DFT results

1. Ag2CuAl (space group P3m1): GGA-PBEsol (remark: doubtful) average electron speed at the Fermi level 9.290 10⁵ m/s
2. CuAl4 (space group I4/mmm), Ni substituting for Cu, 1 in 5: MACE-MPA-0 (machine-learned potential) substitution energy E_sub -0.88 eV
3. InGa2Al2Sb5 (space group R3m), (11-20) surface, 8.9 Å film: LDA (remark: doubtful: it includes the strain energy of another functional's geometry) surface formation energy 0.61 J/m²
4. Mg2PCl (space group R3m), S substituting for Cl, 1 in 7: PBE+D3 computed largest gap near EF 0.573 eV, computed energy of the lowest unoccupied state relative to the highest occupied state 0.000 eV
5. tetragonal LaMn2Si2 (space group I4/mmm), (101) facet, film 7.4 angstroms in thickness: GGA-PBEsol net spin moment 0.87 Bohr magnetons per atom
6. tetragonal Li2Mg (space group I4/mmm): r²SCAN (remark: doubtful: it includes the strain energy of another functional's geometry) enthalpy of mixing ΔH_mix with respect to pure P63/mmc magnesium and P63/mmc lithium -31.00 meV atom⁻¹
7. TiMoN2 (space group P-6m2), (11-20) surface, 5.2 Å film: RPBE surface formation energy 1.33 J/m²
8. monoclinic PbSnSTe (space group Cm): PBE0 computed bandgap energy 1.04 eV